| formula | symmetry | system | theory | remark | result |
|---|---|---|---|---|---|
| TaSiC$_2$ | Pmm2 | at the lattice parameters of GeSiC$_2$ | vdW-DF | - | density of states within about 0.2 eV of the Fermi energy 0.242 states/eV per atom; mean Fermi velocity ⟨v$_F$⟩ 5.774 10⁵ m/s |
| V$_3$Re$_4$Si | Pmmm | - | LDA | - | density of states within about 0.2 eV of the Fermi energy 0.551 states/eV per atom |
| ordered Mg$_{0.5}$Cd$_{0.5}$CoNiIn | P$\bar{4}$m2 | pressure: 8 GPa | HSE06 | - | density of states within about 0.2 eV of the Fermi energy 0.292 states/eV per atom; spin polarization ratio near the Fermi energy -15.22 %; maximum atom-resolved spin moment 1.775 Bohr magnetons |
| TiCdMg2 | P4/mmm | - | BEEF-vdW | - | density of states within about 0.2 eV of the Fermi energy 1.081 states/eV per atom; mean Fermi velocity ⟨v$_F$⟩ 2.829 10⁵ m/s |
| Ta$_3$Ag$_2$ | I4/mmm | - | LDA+SOC | - | density of states within about 0.2 eV of the Fermi energy 0.663 states/eV per atom |
| Ge$_2$Ga$_2$Te$_5$ | P$\bar{3}$m1 | - | r2SCAN+rVV10 | - | density of states within about 0.2 eV of the Fermi energy 0.336 states/eV per atom |
| La$_2$RhPdB$_2$N$_2$ | P$\bar{4}$m2 | - | TM | - | density of states within about 0.2 eV of the Fermi energy 0.294 states/eV per atom |
| BaCa$_2$Zn$_2$CdIn | R3m | - | optB88-vdW | - | density of states within about 0.2 eV of the Fermi energy 0.762 states/eV per atom |
| Pt2Cu3Au3 | Pm | Pm order with 33% unlike pairs | r2SCAN | - | density of states within about 0.2 eV of the Fermi energy 0.365 states/eV per atom; energy difference ΔE with respect to the P2/m arrangement having 67% dissimilar-atom pairs 44.19 meV atom⁻¹ |
| Mn$_2$PtIn$_3$ | P4/mmm | - | SOGGA | - | density of states within about 0.2 eV of the Fermi energy 0.590 states/eV per atom; spin polarization ratio near the Fermi energy -3.54 %; maximum atom-resolved spin moment 2.863 Bohr magnetons |
| Ca2LiZn3Al4 | P-4m2 | - | rVV10+SOC | doubtful | density of states within about 0.2 eV of the Fermi energy 0.402 states/eV per atom |
| Ti$_3$Cu | Pm$\bar{3}$m | under biaxial strain of +1% in the (110) plane, other dimensions fixed | PBEsol | - | density of states within about 0.2 eV of the Fermi energy 1.705 states/eV per atom; mean Fermi velocity ⟨v$_F$⟩ 1.603 10⁵ m/s; energy difference ΔE with respect to the unstrained lattice 2.127 meV atom⁻¹ |
| Mo$_2$Co$_3$Al | Cmmm | - | vdW-DF2 | - | density of states within about 0.2 eV of the Fermi energy 0.893 states/eV per atom |
| Sc$_5$SeP$_4$ | R$\bar{3}$m | - | GAM | - | density of states within about 0.2 eV of the Fermi energy 0.229 states/eV per atom |
| LaLu5IrTe2 | Amm2 | - | PBEsol | - | density of states within about 0.2 eV of the Fermi energy 0.741 states/eV per atom |
| YCr$_2$Ga$_2$ | I4/mmm | - | PBEsol | - | density of states within about 0.2 eV of the Fermi energy 0.620 states/eV per atom; maximum atom-resolved spin moment 2.381 Bohr magnetons |
| EuPt$_5$ | P6/mmm | - | v2-sregTM | doubtful | density of states within about 0.2 eV of the Fermi energy 1.681 states/eV per atom |
| Ni5PbSi | P4/mmm | on the lattice of Ni5GeSi | r2SCAN | - | density of states within about 0.2 eV of the Fermi energy 0.196 states/eV per atom |
| Hf$_3$Ti$_2$In$_3$ | Immm | - | HSE06 | - | density of states within about 0.2 eV of the Fermi energy 0.530 states/eV per atom; Voigt–Reuss–Hill shear modulus 54.13 GPa; Hill Young's modulus E$_H$ 139.7 GPa; Poisson's ratio ν$_H$ in the Hill approximation 0.290; longitudinal sound speed in the polycrystalline material 4.301 km/s; shear sound speed (polycrystalline) 2.339 km/s |
| Pd$_5$AuSb | P4/mmm | - | SCAN | - | density of states within about 0.2 eV of the Fermi energy 0.506 states/eV per atom |
| ScAgZnAl | F$\bar{4}$3m | - | HSE12 | - | density of states within about 0.2 eV of the Fermi energy 0.240 states/eV per atom; mean Fermi velocity ⟨v$_F$⟩ 10.14 10⁵ m/s; Voigt–Reuss–Hill shear modulus 39.46 GPa; Hill Young's modulus E$_H$ 103.8 GPa; elastic tensor component C$_{11}$ 119.9 GPa; elastic tensor component C$_{12}$ 81.06 GPa |
| V$_2$WGe$_2$ | P4/mbm | - | LDA (VWN) | - | density of states within about 0.2 eV of the Fermi energy 0.902 states/eV per atom |
| Sc$_4$ZrN$_5$ | I4/m | - | r2SCAN | - | density of states within about 0.2 eV of the Fermi energy 0.142 states/eV per atom |
| Rh3Pd | Imm2 | on the lattice of Co3Pd | WC | - | density of states within about 0.2 eV of the Fermi energy 1.438 states/eV per atom; mean Fermi velocity ⟨v$_F$⟩ 3.230 10⁵ m/s |